Calculated properties

Within WC, YRhPO [P4/nmm] (remark: doubtful: it includes the strain energy of another functional's geometry) is found to have an E_form of -2.15 eV atom⁻¹. Cd3ZnSSe3 [Amm2] was studied in PET-OMat-S+D3(BJ) (machine-learned potential), where its E_form equals -0.58 eV atom⁻¹.